DFT results

[LC-ωPBE-D3(BJ)/SMD//B3LYP-D4] water attack on the SiN_x model cluster SiF3-N(SiH3)2 in the aqueous phase with rupture of the Si–N bond, associative pathway in pure water, 4 extra explicit H2O (remark: this method missed its lab check): Gibbs energy of the fourth transition state relative to the separated reactants (Si-N breaks, 25 °C) = 18.1 kJ/mol, Gibbs energy of the product complex relative to the separated reactants (25 °C) = -18.9 kJ/mol
[HSE06 ΔSCF on r2SCAN geometries] diamond-cubic Ge [Fd-3m], Sn on Ge's site next to interstitial F, at the measured lattice, charge +1, atom: F with 1 Ge at 1.88 Å and 1 Sn at 2.08 Å, part of the defect (remark: such values missed their lab check, which had only other elements; one k-point can split like atoms by about 0.3 eV): core-level F 1s binding-energy shift (relative to interstitial F at charge -1) = 3.72 eV
[r2SCAN+rVV10] 2H-MoSe2, Ar_i: Bader charge of the Ar atom (defect charge 0) = -0.04 e
[HSE06-D3(BJ)//r2SCAN+rVV10] amorphous SiO2 with 4.1 OH per nm², reaction O-H* + Si2Cl6 → O-SiCl3* + SiHCl3 (first ligand exchange; SiCl3 = trichlorosilyl), 1.45 nm² cell (remark: not checked against measurements; one patch of a glass that a learned potential made): adsorption energy before reaction (negative if bound) = -0.90 eV, reaction energy (from the separated reactants to the separated products) = -1.37 eV, reaction energy (from the separated reactants to the separated products, at the best site found) = -1.52 eV, reaction energy (from the separated reactants to the adsorbed products, before desorption) = -2.16 eV, desorption energy of the gaseous product = 0.80 eV
[RPBE on r2SCAN+rVV10 geometries] shorted capacitor with O-ended IrO2(100) electrodes on both sides of monoclinic (P21/c) ZrO2 (001), 8 cation planes thick, clamped to the polar phase's lattice, twofold axis a along the polar phase's long axis, rutile IrO2 strained to fit the film, single domain (remark: not checked against measurements; an electrode reconstructed): out-of-plane electric field in the film (magnitude) = 0.0 MV/cm
[r2SCAN+rVV10] aniline adsorbed on bare tetragonal SrTiO3(001), SrO-ended, adsorbed without dissociation, 0.83/nm² (remark: the real surface's reconstruction is left out): deformation energy of the surface = 0.12 eV, deformation energy of the adsorbate = 0.16 eV, interaction energy of the deformed adsorbate and surface = -1.29 eV, nonlocal dispersion term of the adsorption energy = -0.35 eV
[HSE06] monoclinic HfO2 [No. 14], (Lu_Hf + S_O) complex, charge 0, spin 1/2, on the O site with 3 Hf at a mean 2.08 Å, about C1 symmetry, nucleus: O with 3 Hf at 2.06 to 2.23 Å and 1 S at 2.35 Å, 2.35 Å from the atom with the most spin (remark: this charge is never the stable one): principal ¹⁷O hyperfine value (smallest in size) = -8.25 MHz, principal ¹⁷O hyperfine value (middle in size) = -9.04 MHz, principal ¹⁷O hyperfine value (largest in size) = -148 MHz, core-polarization part of the isotropic ¹⁷O hyperfine coupling = 39.9 MHz
[rev-vdW-DF2//r2SCAN+rVV10] hydroxylated α-Al2O3(1-102), with 4.1 terminal OH and 4.1 bridging OH per nm², reaction O-H* + TiCl4 → O-TiCl3* + HCl (first ligand exchange), 1.22 nm² cell (remark: not checked against measurements; other bonds change too): reaction energy (from the separated reactants to the separated products) = -1.41 eV